Computed values

Task: estimate the DFT-r2SCAN result for orthorhombic silver chromate.
Answer: vibrational free energy F_vib at T = 50 K 57 meV/atom, vibrational free energy F_vib at T = 100 K 52 meV/atom, vibrational free energy F_vib at T = 200 K 34 meV/atom, vibrational free energy F_vib at T = 298 K 7 meV/atom, vibrational free energy F_vib at T = 600 K -112 meV/atom and vibrational free energy F_vib at T = 1000 K -325 meV/atom

Q: What does HSE06 with spin–orbit coupling give for hole transport in monoclinic calcium gluconate (C₁₂H₂₂CaO₁₄) (C2, No. 5)?
A: The thermopower at 600 K for a doping level of 1e+18 cm⁻³ is 746 μV/K, the thermopower at 600 K for a doping level of 1e+19 cm⁻³ is 548 μV/K, the thermopower at 600 K for a doping level of 1e+20 cm⁻³ is 350 μV/K and the thermopower at 600 K for a doping level of 1e+21 cm⁻³ is 156 μV/K.

Task: estimate the HSE06 with spin–orbit coupling result for holes in C14H16N14Zn (C2/m) (remark: The holes are so heavy that they may hop rather than move in bands, which the calculation assumes).
Answer: peak relaxation-time-normalized power factor at 300 K 4.4 ×10¹⁰ W/(m K² s), peak relaxation-time-normalized power factor at 600 K 3.6 ×10¹⁰ W/(m K² s) and peak relaxation-time-normalized power factor at 900 K 3.0 ×10¹⁰ W/(m K² s)

Task: estimate the DFT-r2SCAN result for Zn₃B₇O₁₃F boracite (at 600 K).
Answer: κL along a 3.4 W/mK, b-direction phonon thermal conductivity kph 3.4 W/mK and c-axis lattice thermal conductivity 3.9 W/mK